Q: What does r2SCAN give for an In atom (bonded to 4 O; to 5 O without the defect; 2.54 Å from the defect) at an O vacancy (charge +2; the missing O was bonded to 1 In, 1 Ga and 1 Zn; nearest metals In at 2.5 Å, Zn at 2.7 Å, Ga at 2.8 Å, Zn at 3.0 Å and In at 3.1 Å) in low-density non-crystalline InGaZnO4 (mass density 5.24 g/cm³) (remark: not checked against measurements; a learned potential made the glass; without the cell's charged background, about 0.2 eV higher per unit of positive charge; with the core hole its sign may differ)?
A: The initial-state In 1s core-level binding energy shift relative to the In average in the defect-free film is 0.99 eV and the initial-state ΔBE(In 1s) vs. the same atom without the defect is 0.41 eV.